Within DD-r2SCANH, SnBi2SrO6 (space group R3, #146) ((10-10) in-plane biaxial strain of -2.4%) is found to have a theoretical smallest direct gap of 5.303 eV.